DFT results

1. structural model 2 of the Si(001)/SiO2 interface, Si dangling bond (backed by three Si, a centre of the Pb family) near the interface, 1.2 Å into the Si from interface 2, total charge 0, reaction: Si• + H2 → Si-H + H: HISS (remark: one path at one site in one model; the released atom ends up bonded, not free; the same calculation in HSE06 missed its lab check) forward energy barrier 0.63 eV, Ea,rev 0.76 eV, EFS − EIS -0.14 eV
2. threefold-coordinated Ge atom bonded to three Si atoms near the interface of strain-relaxed Si0.75Ge0.25(001) with SiO2, 0.5 Å into the Si0.75Ge0.25 from interface 2, total charge 0, reaction: Ge• + H2 → Ge-H + H: r2SCAN (remark: one path at one site in one model; the released atom ends up bonded, not free; the reactants have a lower arrangement; the same calculation in HSE06 missed its lab check) forward energy barrier 0.18 eV, EFS − EIS -0.69 eV
3. near-interfacial V_O in an amorphous SiO2/InGaZnO4 bilayer, both layers amorphous, 6.3 Å into the amorphous InGaZnO4 from interface 2, total charge +2, reaction: H in the O vacancy + H on a nearby anion → the vacancy + H2: HISS (remark: one path at one site in one model; the reactants have a lower arrangement; not checked against measurements) forward energy barrier 0.72 eV
4. a Si dangling bond (backed by two C and one N) near the interface of nitrided SiO2 on 4H-SiC(11-20), 0.6 Å into the 4H-SiC from interface 1, total charge 0, reaction: Si-H + HCl → Si-Cl + H2: RPBE (remark: one path at one site in one model; not checked against measurements) forward energy barrier 0.54 eV, Ea,rev 1.60 eV, EFS − EIS -1.06 eV
5. silicon dangling bond with two Si neighbors and one O neighbor, near the interface of a HfO2/SiO2 bilayer on Si(001), 0.6 Å into the Si from interface 1, the upper (001) face of Si against SiO2, total charge 0, reaction: Si-H → bare Si + H in a nearby bond: HSE06 (remark: one path at one site in one model; this method missed its lab check) forward energy barrier 3.09 eV